DFT results

According to r²SCAN+rVV10, the reaction H2S(g) → SH* + H* (dissociative adsorption) at two bonded surface atoms (bare Ge and bare Ge) on hydrogen-passivated germanium (110) surface outside the reaction site (surface supercell of 1.36 nm²) has a S-Ge distance at the transition state (a bond that the reaction forms) of 2.41 Å, a H-Ge distance at the transition state (a bond that the reaction forms) of 1.90 Å, a S-H distance at the transition state (a bond that the reaction breaks) of 1.65 Å and a lower bound on the transition state's imaginary frequency of 817 cm-1.